Calculated properties

Q: What does RPBE give for the W-Mo-Ir-Al compound WMoIr3Al7 (P312, #149)?
A: The density of electronic states g(E) within roughly 0.4 eV on either side of the Fermi level is 0.628 states/eV per atom.